Calculated properties

When CrAl2 in Pnma (spins alternating (010) planes) is calculated with LAK (remark: doubtful: it includes the strain energy of another functional's geometry), the ΔE vs. ferromagnetic start is -237.1 meV per Cr atom.

When CrPtF6 in P-1, No. 2 (collinear AFM, moments changing sign from one (001) plane to the next) is calculated with DFT (PBEsol) (remark: doubtful), the ΔE vs. ferromagnetic start is 83.80 meV per Cr atom.

We ran r²SCAN+rVV10 on ordered CrGaSe0.5S2.5 in Cm, No. 8 (without spin polarization) and found that its ΔE vs. ferromagnetic start is 1988 meV per Cr atom.

We ran LDA+U on SrCrF4 in I4/mcm, No. 140 (collinear AFM, moments changing sign from one (101) plane to the next) (remark: doubtful: it includes the strain energy of another functional's geometry) and found that its ΔE vs. ferromagnetic start is -0.93 meV per Cr atom.